Computed values

r²SCAN+rVV10 gives a free-standing (110) film of 8 cation layers cut from monoclinic (P21/c) Hf0.5Zr0.5O2 (Hf and Zr in alternate planes, with 4 H2O taken up on each face per 38 Å² cell) (remark: not checked against measurements; some molecules are loosely bound and turn easily; sensitive to the arrangement of H) a mean bond length of OH with 3 nearest-neighbour cations at the face of lower vacuum energy of 2.25 Å, an average partial charge (Bader) on OH attached to 3 cations on the face where the vacuum level is lower of -0.70 e, a mean Bader charge of H2O bound to no cations (at the face with the lower vacuum level) of 0.00 e, an average bond length d of H$_2$O with 1 cation neighbor on the lower-vacuum-level side of 2.20 Å and an avg. Bader charge of 1-fold cation-coordinated H$_2$O on the slab face with lower E$_{vac}$ of -0.01 e.

r²SCAN+rVV10 predicts that a free-standing (011) slab of polar orthorhombic (Pca21) ZrO$_2$ with 8 cation layers (polar axis c, with 3 H2O taken up on each face per 38 Å² cell) (remark: not checked against measurements) has an avg. OH–cation bond length (CN 3, positive polar face) of 2.28 Å, an average QTAIM charge of OH with 3 cation neighbors at the surface with positive polarization charge of -0.69 e, an average cation–H$_2$O bond length for 1-fold coordinated H$_2$O on the positive polar surface of 2.29 Å and an average Bader charge q$_B$ of H$_2$O attached to 1 cation on the positively polarised face of 0.00 e.

r²SCAN+rVV10 gives a free-standing (0001) film of 4 cation layers cut from hexagonal (P-3m1) La2O3 (indexed on a 3.9 × 3.9 × 6.1 Å cell, 2×2 cell, with 5 H2O taken up on each face per 53 Å² cell) (remark: not checked against measurements; the film left that phase as it relaxed, and what it became depends on the search; the phase may yet survive in DFT) a mean bond length of OH bound to 3 cations (inside the film) of 2.58 Å, a mean Bader charge of OH bound to 3 cations (inside the film) of -0.79 e, a mean bond length of OH bound to 4 cations (inside the film) of 2.69 Å and a mean Bader charge of OH bound to 4 cations (inside the film) of -0.79 e.

r²SCAN+rVV10 predicts that a cubic-derived (Fm-3m) HfO$_2$ (110) film with 8 layers of metal ions and vacuum on both sides (with 3 H2O taken up on each face per 36 Å² cell) (remark: not checked against measurements; the film left that phase as it relaxed, and what it became depends on the search; some molecules are loosely bound and turn easily; sensitive to the arrangement of H) has a mean bond length of OH with 3 nearest-neighbour cations at the face of lower vacuum energy of 2.25 Å, an average partial charge (Bader) on OH attached to 3 cations on the face where the vacuum level is lower of -0.68 e, an average bond length d of H$_2$O with 1 cation neighbor on the lower-vacuum-level side of 2.21 Å and an avg. Bader charge of 1-fold cation-coordinated H$_2$O on the slab face with lower E$_{vac}$ of -0.01 e.